First-principles data

crystal  case  method  result
α-cristobalite SiO2(101) with a single-silanol surface concentration of 4.9 × 10¹⁴ cm⁻²  reaction O-AlMe2* + MeNH2 → O-AlMe(NHMe)* + CH4 (co-reactant's ligand exchange; following O-H* + AlMe3 → O-AlMe2* + CH4; the grafted Al is bonded to one O and one OH of the surface), simulation cell of area 1.63 nm²  r2SCAN+rVV10  ZPE correction to the activation energy relative to the adsorbed state -0.09 eV; ΔE_ZPE of the TS, referenced to infinitely separated reactants -0.05 eV
monoclinic HfO2(-111) with hydroxyl coverages of 2.3 OH/nm² (terminal) and 2.3 OH/nm² (bridging)  reaction O-Ta(NtBu)(NEt2)2* + H2O → O-Ta(NtBu)(NEt2)(OH)* + HNEt2 (co-reactant's ligand exchange; following O-H* + Ta(NtBu)(NEt2)3 → O-Ta(NtBu)(NEt2)2* + HNEt2; the grafted Ta is bonded to two O of the surface), surface supercell of 1.31 nm²  r2SCAN+rVV10  ZPE correction to the activation barrier, relative to the adsorbed state -0.11 eV; ZPE contribution to the saddle-point energy relative to the separated reactants 0.01 eV; ΔZPE_ads before reaction 0.13 eV; ΔE_ZPE of the overall reaction, from separated reactants to separated products 0.12 eV